DFT results

Task: estimate the HSEsol result for monoclinic TiWGe2Si2 (space group C2).
Answer: cell volume per atom 14 Å³ per atom

Q: What does HSE06 hybrid DFT give for trigonal TiAg (space group P-3m1) (4/4 superlattice)?
A: The DOS within ~0.4 eV of E_F is 0.508 states/eV per atom.

Q: What does DSH give for Ca3AsClBr2 (space group P4/mmm)?
A: The computed band-gap energy is 3.4 eV.

Task: estimate the r2SCAN meta-GGA result for LaPbSbO6 (space group P312) (at 5 GPa).
Answer: lowest q = 0 optical phonon frequency ν_opt (minus sign if imaginary) 79.45 1/cm, direction-averaged optical dielectric constant 4.077, polarization-averaged long-wavelength refractive index 2.019 and signed birefringence (n_ε − n_ω) -0.143